Computed values

gallium nitride, ruthenium interstitial (Ru_i), charge +1, spin 1/2, about Cs symmetry, nucleus: Ga with 4 N at 1.83 to 2.08 Å and 1 Ru at 2.28 Å, 2.28 Å from the atom with the most spin; DD-PBE0 on HSE06 geometries (remark: this charge is never the stable one); nuclear quadrupole coupling constant (NQCC) of gallium-69 -69.7 MHz; Voronoi spin population of the atom -0.003 electrons